zinc-blende GaP in F-43m, O on P's site next to a vacancy of Ga, charge 0, C3v symmetry by HSE06 at r2SCAN's lattice → average O–Ga bond length (3 bonds of the defect O, 64-site supercell, single k-point) 1.988 Å